Simulation summary

| crystal | space group | functional | distance to the next valence band [eV] |
|---|---|---|---|
| CaPbB₂O₆ | R3̄ | r2SCAN meta-GGA | 0.06 |
| C₈H₈O₃ | Cc | r2SCAN+rVV10 | 0.00 |
| GaSbF₆ | C2/m | r2SCAN meta-GGA | 2.66 |
| C₁₂H₆O₂S₂ | P2₁/c | r2SCAN+rVV10 | 0.00 |
| As₂TeSe₂ | R3̄m | r2SCAN+rVV10 | 0.32 |
| PdZnPr₂O₆ | P2₁/c | r2SCAN meta-GGA | 0.00 |
| selenium | C2/c | r2SCAN+rVV10 | 0.84 |
| HfHo₃Na₃S₈ | R3̄m | r2SCAN meta-GGA | 0.00 |
| ZnBiF₅ | P2₁/c | r2SCAN meta-GGA | 0.00 |
| BeCs₂SiS₄ | Fddd | r2SCAN+rVV10 | 0.00 |
| Cs3Sb2I9 | P-3m1 | r2SCAN+rVV10 | 0.49 |
| BaSrBr4 | R-3m | r2SCAN+rVV10 | 0.19 |